PET-OMat-S+D3(BJ) (machine-learned potential) predicts that tetragonal lithium gallium selenide (LiGaSe2) (I-42d, No. 122) has a C44 of 28.32 GPa, an isotropic Poisson ratio (VRH) of 0.300, a longitudinal wave velocity of the polycrystalline aggregate of 3.942 km s⁻¹, a vt (polycrystal) of 2.107 km s⁻¹ and a ΘD (elastic) of 247.2 K.

DFT-r2SCAN predicts that rhombohedral Sc2GeSe (R-3m, No. 166) has a ΔHf of -1.4 eV atom⁻¹.